Calculated properties

ordered Co₂Hf₀.₅Zr₀.₅Si₂ (C2/m) was studied in PBE, where its lattice constant a equals 10.34 Å, its lattice constant b equals 3.738 Å, its lattice constant c equals 7.474 Å, its density equals 7.620 g/cm³, its mean distance to the nearest neighbour equals 2.368 Å and its β of the conventional cell equals 111.2 °. Within RPBE, an ordered Mg₀.₂Zn₀.₈Te(11-20) slab (R3m) (8.8 Å thin film) (remark: doubtful: it includes the strain energy of another functional's geometry) is found to have a surface energy of 0.19 J/m². Within optB88-vdW, Pb at the Nb position (Pb_Nb) in TaNb₂C₃ (P-3m1) (1 out of 8) (remark: doubtful: it includes the strain energy of another functional's geometry) is found to have a substitution energy of 7.68 eV. Within WC, a (001) surface slab of TiAl₂ (~12 Å thick, outermost Al replaced by Si) is found to have a work function of 3.95 eV. a MnFeNi₂(110) slab (Pmmm) (4.2 Å thin film) was studied in PBE, where its net moment equals 2.08 μB per atom. The (0001) surface of Rh₂O₃ (rhodium(III) oxide) (R-3c) (6.9 Å thin film) was studied in PBE, where its electron affinity equals 4.55 eV. Within PBEsol, the (110) surface of chalcopyrite AgAlS2 (I-42d) (9.9 Å film) is found to have an electron affinity of 4.04 eV. a CuNi(110) slab (P4/mmm) (7.0 Å thin film) was studied in WC, where its net moment equals 0.28 μB per atom.